| crystal | space group | system | functional | remark | result |
|---|---|---|---|---|---|
| ZrTiN | C2/m, #12 | neutral Zr monovacancy (V_Zr), simulation box of 36 atoms | r²SCAN+SOC | - | near-Fermi-level density of states (DOS, window half-width ≈ 0.4 eV) 0.686 states/eV per atom |
| InAl3N2P2 | P3m1 | Si substituting for Al (site 2 of 3), 1 in 12 | HISS+SOC | - | near-Fermi-level density of states (DOS, window half-width ≈ 0.4 eV) 0.100 states/eV per atom |
| Hf5Pt3 | P6_3/mcm, #193 | neutral Hf-on-Pt antisite defect (Hf_Pt), simulation box of 32 atoms | HSE06 | - | near-Fermi-level density of states (DOS, window half-width ≈ 0.4 eV) 0.576 states/eV per atom |
| Y3Zn2Al7 | C2/m, #12 | Ti-for-Y substitution (Ti_Y) (16-fold site), 1 in every 9 substituted | r²SCAN+SOC | - | near-Fermi-level density of states (DOS, window half-width ≈ 0.4 eV) 0.379 states/eV per atom |
| Y8RuCu2 | C2/m, #12 | - | r²SCAN+D3(BJ)-ATM | - | near-Fermi-level density of states (DOS, window half-width ≈ 0.4 eV) 0.768 states/eV per atom |
| La2IrRh3Ga4 | P-4m2, #115 | - | HSE06 | - | near-Fermi-level density of states (DOS, window half-width ≈ 0.4 eV) 0.417 states/eV per atom |
| NaBa3Ru2O9 | P-3m1, #164 | Cs-for-Ba substitution (Cs_Ba) (site 1 of 2), 1 in every 6 substituted | r2SCAN | - | near-Fermi-level density of states (DOS, window half-width ≈ 0.4 eV) 0.605 states/eV per atom |
| Zr2ScFe2Cu | I4mm | - | v2-sregTM | doubtful: the average over energy may be far from the value at the Fermi level itself, and can even change the other way | near-Fermi-level density of states (DOS, window half-width ≈ 0.4 eV) 0.660 states/eV per atom |
| Ti10AuSb5 | C2 | neutral Sb vacancy (next to 10 Ti), 32-atom cell | optPBE-vdW | - | near-Fermi-level density of states (DOS, window half-width ≈ 0.4 eV) 1.109 states/eV per atom |
| IrCuAl2 | Cmme, #67 | - | r2SCAN | - | near-Fermi-level density of states (DOS, window half-width ≈ 0.4 eV) 0.085 states/eV per atom |
| Ir2PtNiAl4 | P4mm, #99 | neutral Al monovacancy (V_Al) (next to 6 Al, 4 Ir and 4 Pt), simulation box of 32 atoms | r²SCAN+rVV10 | - | near-Fermi-level density of states (DOS, window half-width ≈ 0.4 eV) 0.316 states/eV per atom |
| ZrNbAl4 | F-43m, #216 | Sc-for-Zr substitution (Sc_Zr), 1 in every 4 substituted | PBEsol | - | near-Fermi-level density of states (DOS, window half-width ≈ 0.4 eV) 0.390 states/eV per atom |
| IrCoPt | I4mm, #107 | - | SOGGA | - | near-Fermi-level density of states (DOS, window half-width ≈ 0.4 eV) 1.271 states/eV per atom; largest on-site spin moment 1.656 μB |
| tI32-BaGe3 | - | - | HSE06 | - | near-Fermi-level density of states (DOS, window half-width ≈ 0.4 eV) 0.353 states/eV per atom |
| MgZr6Al | P4/mmm, #123 | - | optB88-vdW | - | near-Fermi-level density of states (DOS, window half-width ≈ 0.4 eV) 0.989 states/eV per atom |
| Mg14CrGa | P-6m2, #187 | - | HSE06 | - | near-Fermi-level density of states (DOS, window half-width ≈ 0.4 eV) 0.312 states/eV per atom; spin polarization around the Fermi energy -6.30 %; largest on-site spin moment 4.357 μB |